We ran r2SCAN+rVV10 on rescaled PBEsol geometries on the B step (close-packed, with a triangular microfacet) on the (111) surface of Rh (space group Fm-3m) (unreconstructed, one layer high, from the vicinal (553) surface with terraces 10.0 Å wide) (remark: run without spin, though a magnetic state lies lower; such dipoles came out smaller than the few measured ones) and found that its step-edge dipole p_step per unit cell along the step (positive if the work function drops) is 0.208 D.